cubic SiSn (F-43m) / WC / mean electron mass: 0.13 m_e
orthorhombic GaAl2As3 (Imm2) / DFT-PBEsol (remark: doubtful) / mean electron mass: 0.08 m_e